Calculated properties

HSE03 gives trigonal Tl<sub>2</sub>Se (P-3m1) (with the lattice vectors of In<sub>2</sub>Se) (remark: without LO-TO splitting) a highest-frequency Γ mode without LO–TO splitting of 116 1/cm.